First-principles data

compound  space group  method  remark  energy of mixing from NaCl and NaBr in the Fm-3m structure [meV/atom]
BrClNa2  P4/mmm  r2SCAN meta-GGA  doubtful: the differences between the cells may be largely numerical noise or rounding  11.60